Calculated properties

r2SCAN meta-GGA gives the (110) surface plane of Heusler MnPd$_2$In (4.5 Å film) an average nearest-neighbour interatomic distance of 2.664 Å, an extent of the slab's atomic coordinates along the surface normal of 2.663 Å and a shortest interatomic distance of 2.625 Å.
AM05 predicts that a neutral Co-on-Hf antisite (6-fold site) in Hf3Co4Si4 (space group Immm) (33-atom cell) has a D(E) averaged from about 0.4 eV below to about 0.4 eV above E$_F$ of 0.703 states/eV per atom, a spin polarization near the Fermi level of -3.35 %, a cell spin magnetic moment of 1.299 Bohr magnetons and a maximum local spin moment of 0.891 Bohr magnetons.
DFT (PBEsol) gives a neutral Ga vacancy (VGa) (5-fold site) in Ca$_2$Ir$_4$Ga$_3$Sn (space group P$\bar{4}$m2) (30-atom cell) a D(E) averaged from about 0.4 eV below to about 0.4 eV above E$_F$ of 0.521 states/eV per atom.
HSE06 hybrid DFT predicts that the (110) surface plane of Ti$_4$Ru$_5$Si (space group P4/mmm) (8.6 Å film) has an E$_{vac}$ − E$_F$ of 4.67 eV.
PET-OMat-S (machine-learned potential) predicts that Zn$_3$SiGe$_2$C$_3$S$_3$ (space group P31m) has a shear modulus (VRH average) of 71.95 GPa, an E$_{Hill}$ of 177.2 GPa, a highest zone-center phonon frequency of the computed cell of 673.9 cm-1, a mixing energy relative to ZnGeCS and ZnSiCS in the P3m1 structure of -2.888 meV/atom, a ν$_{VRH}$ of 0.231 and a longitudinal sound speed in the polycrystalline material of 6.697 km/s.
r2SCAN meta-GGA gives the (10$\bar{1}$0) surface plane of Ru$_2$Ir (space group P$\bar{3}$m1) (9.4 Å film) a D(E) averaged from about 0.2 eV below to about 0.2 eV above E$_F$ of 1.284 states/eV per atom.
r2SCAN meta-GGA predicts that CaCu$_4$Zn$_4$ (space group I4/m) has a ΔE$_f$ of -0.11 eV atom⁻¹.
vdW-DF3-opt1 gives BaNb$_4$O$_6$ (space group P4/mmm) a D(E) averaged from about 0.4 eV below to about 0.4 eV above E$_F$ of 0.270 states/eV per atom.
DFT-LDA gives the (010) surface plane of ordered Ga$_{0.2}$Al$_{0.8}$As$_{0.4}$Sb$_{0.6}$ (space group Cm) (8.4 Å film) a valence band maximum below the vacuum level of 5.18 eV.
DFT (PBEsol) predicts that the (10$\bar{1}$0) surface plane of Pd$_2$Sn (space group P$\bar{6}$2m) (6.4 Å film) has an E$_{vac}$ − E$_F$ of 4.68 eV.
PBEsol+SOC predicts that Zn replacing vanadium (Zn$_\text{V}$) in zircon-type scandium vanadate (space group I4$_1$/amd) (1 in 6) has a cell spin magnetic moment of 2.998 Bohr magnetons, a maximum local spin moment of 0.474 Bohr magnetons and a highest atom-resolved orbital moment m$_L$ in absolute value of 0.010 Bohr magnetons.
r2SCAN meta-GGA predicts that a neutral Ag vacancy in BaSrPdAg (space group F-43m) (32-atom cell, from the pure elements) has a ΔE$_f$ of 0.34 eV.